r2SCAN+rVV10 with HSE06 band edges run on zinc-blende ZnTe, Nb_Zn defect (remark: spin-orbit coupling matters here, and is left out; less sure for a partly filled d or f shell; a charge may not be stable) finished: acceptor level (1-/0) above Ev = 2.28 eV, acceptor level (1-/0) below Ec = 0.04 eV
DD-RSH-CAM run on ordered Hf0.5Zr0.5O2 in P21, monoclinic, F_i defect, ordered phase of the alloy (remark: a lower state may be missing; the guest may have taken a host atom's site; the carriers may be the host's own; a charge may not be stable; a further charge may be stable; this method missed its lab check) finished: highest thermodynamically stable charge state = 2 e
r2SCAN+rVV10//rev-vdW-DF2 run on SiH4 adsorbed on Si-terminated MnP-type RhSi(011) (axes b < a < c) precovered with 15.2 Si per nm², 1.58 nm² cell (remark: the same calculation in rev-vdW-DF2 missed its lab check on clean surfaces) finished: binding energy to the surface (negative if bound) = -0.28 eV
HISS run on a regular O atom near the interface of amorphous Al2O3 on SnO(001), 1.5 Å into the amorphous Al2O3 from interface 2, total charge +1, reaction: O-H → H on another O, sought towards the channel's middle (remark: one path at one site in one model; not checked against measurements) finished: barrier for the forward reaction = 1.76 eV, reverse barrier = 1.93 eV, energy of reaction (final minus initial state) = -0.17 eV
r2SCAN+rVV10 + transition-state theory with a kT/h prefactor run on dangling-bond center As2O≡In• near the interface between Al2O3 and an In-terminated InAs(001) substrate, 0.7 Å into the InAs from interface 2, the lower cation-terminated (001) face of InAs against Al2O3, total charge 0, reaction: In• + NH3 → In-NH2 + H (remark: one path at one site in one model; the released atom ends up bonded, not free; more than one step, with one saddle converged; a carrier stays in the bands, so the reacting atoms have another charge; not checked against measurements) finished: log10(k_forward [s⁻¹]), ZPE included, at 125 °C = -12.6, log10(k_forward [s⁻¹]), ZPE included, at 400 °C = -1.9, log10 of the backward rate constant in s⁻¹, including ZPE correction, at 125 °C = 0.1, log10 of the backward rate constant in s⁻¹, including ZPE correction, at 400 °C = 5.6
r2SCAN ΔSCF run on amorphous GaZnO_x (Ga/Zn = 1/1), Zn atom (neighbours O at 1.92, 1.95 and 1.97 Å; H at 1.63 Å; nearest metal Ga at 3.09 Å; 1.63 Å from the defect) at an O vacancy holding one H (charge -1; as H on metal; the missing O was bonded to 1 Ga and 3 Zn; nearest metals Zn at 1.7 Å, Zn at 1.9 Å, Ga at 2.2 Å, Zn at 2.6 Å and Ga at 3.2 Å) (remark: not checked against measurements; a learned potential made the glass; metals trap two of the electrons; without the cell's charged background, about 0.2 eV higher per unit of positive charge) finished: Zn 2p core-level binding energy shift relative to the Zn average in the defect-free film = -0.21 eV
HISS run on missing O atom near the interface of a GeO2 film on Ge(111), at a depth of 3.6 Å in amorphous GeO2 from interface 1, 2-fold coordinated by Ge (remark: one site in one model; the same calculation in HSE06 missed its lab check) finished: effective correlation energy U for defect charge q = -1 = -0.41 eV
harmonic transition-state theory on optB88-vdW//rev-vdW-DF2 run on H2O* → OH* + H* on Mo(321) already carrying 2.7 × 10¹⁴ CH2CHCH2/cm², supercell area of 1.11 nm² (remark: the same calculation in rev-vdW-DF2 missed its lab check on clean surfaces' barriers; any barrier to entering the layer is left out) finished: log10 γ (reaction probability per gas-phase collision with the surface, no blocking by the layer, 300 °C) = -0.1
G0W0@ωB97X-D3(BJ)//ωB97X-D3(BJ) run on gaseous AlI, name: aluminium monoiodide (remark: not checked against measurements) finished: binding energy of the occupied level numbered 2 from the HOMO, degenerate sets counted once = 10.0 eV, binding energy of the occupied level numbered 3 from the HOMO, degenerate sets counted once = 12.7 eV, binding energy of the occupied level numbered 4 from the HOMO, degenerate sets counted once = 20.8 eV
LAK on r2SCAN geometries run on amorphous In-Zn oxide (In:Zn = 5:1), In atom (bonded to 6 O; 2.56 Å from the defect) at interstitial H (charge -1; as a hydroxyl; nearest metals Zn at 2.4 Å, In at 2.6 Å, In at 2.6 Å, In at 2.7 Å and In at 2.9 Å) (remark: such values missed their lab check, which had only other elements; a learned potential made the glass; metals trap two of the electrons, and in HSE06 such forms are almost never as stable as charge +1; includes a lasting rearrangement of the glass) finished: ¹¹⁵In C_Q = 240 MHz
r²SCAN run on anatase-phase TiO2 (space group I41/amd) with 6.25% of the Ti atoms replaced by Ge (1.8×10²¹ cm⁻³), periodic dopants in the neutral charge state, lattice vectors of the r2SCAN-relaxed undoped host, spin-orbit effects omitted (remark: not checked against measurements) finished: free-carrier-to-dopant ratio n_free/N_dop (carriers in host bands) = 0.00
RPBE//r2SCAN+rVV10 run on a-GaF3, ligand transfer F* + Si(CH3)4 → CH3* + SiF(CH3)3, which hands CH3 to a top Ga atom (originally bonded to 5 F), 1.39 nm² supercell (remark: r2SCAN+rVV10 missed its lab check on barriers; one site of one small amorphous model; the product has a lower form) finished: overall barrier including desorption (largest rise from any state to a later one) = 1.57 eV
DD-RSH-CAM run on monoclinic ordered In0.125Al0.875N in Cm, monoclinic, Pb_Al defect, ordered compound, not a random alloy, Wyckoff site 2a, 4 × N at d_avg = 1.91 Å (remark: a charge may not be stable; this method missed its lab check on levels) finished: 300 K emission peak width (FWHM) for capture of a VBM hole by the 0 charge state = 0.63 eV
LAK on r2SCAN geometries run on cubic In2O3 (space group Ia-3) in which I replaces 2.08% of the O atoms (9.5×10²⁰ cm⁻³), periodic dopants in the neutral charge state, lattice vectors of the r2SCAN-relaxed undoped host, spin-orbit effects omitted (remark: not checked against measurements) finished: Fermi energy EF above the conduction-band minimum (CBM) = 1.153 eV
ωB97X-D3(BJ) run on gas-phase reaction between MoOCl4 and HBr yielding the addition product Mo(OH)BrCl4 finished: q(Mo) (Hirshfeld, product) = 0.76 e
r2SCAN+rVV10 run on a free-standing (100) film of 6 cation layers cut from polar orthorhombic (Pca21) Hf0.5Zr0.5O2, polar axis c, Hf and Zr in alternate planes, 1×2 cell, bare, doped with 2 Dy for Hf and 1 O vacancy per 51 Å² cell, dopants in the middle layers (remark: not checked against measurements; the doped film is only metastable) finished: mean change on doping in the bond vectors of cation layer 1, counted from the face with the higher vacuum level before doping = 0.36 angstrom, mean change on doping in the bond vectors of cation layer 2, counted from the face with the higher vacuum level before doping = 0.42 angstrom, mean change on doping in the bond vectors of cation layer 3, counted from the face with the higher vacuum level before doping = 0.37 angstrom, mean change on doping in the bond vectors of cation layer 4, counted from the face with the higher vacuum level before doping = 0.12 angstrom, mean change on doping in the bond vectors of cation layer 5, counted from the face with the higher vacuum level before doping = 0.03 angstrom, mean change on doping in the bond vectors of cation layer 6, counted from the face with the higher vacuum level before doping = 0.01 angstrom